First-principles data

formula & case & functional & remark & core-level Co 2p3/2 binding energy (from the Fermi level, calibrated to one measured line) [eV] \\
\hline
clean CoSi$_{2}$(111) surface with Si–Co–Si trilayer termination & surface Co atom (bonded to 7 Si, and to W of the adsorbate; 0.6 Å below the adsorbate-free surface's top heavy atom) beside reacted W(CO)6 (split into C5O5W (on Co and Si) and CO (on Co)), areal coverage of 0.91 per square nanometer & RPBE ΔSCF on r2SCAN+rVV10 geometries & its lab check passed, but had no case like this; its calibration, in a metal, may not carry over; other products may be lower & 778.43 \\
pristine cobalt (0001) substrate & surface Co atom (bonded to 9 Co, and to O of the adsorbate; level with the adsorbate-free surface's top heavy atom; one of 2 alike) beside reacted MoOCl4 (split into Cl2MoO (on Co) and 2 × Cl (on Co)), areal coverage of 1.19 per square nanometer & RPBE ΔSCF on r2SCAN+rVV10 geometries & its lab check passed, but had no case like this; its calibration, in a metal, may not carry over; other products may be lower; about the mean of a spin-split line & 778.14 \\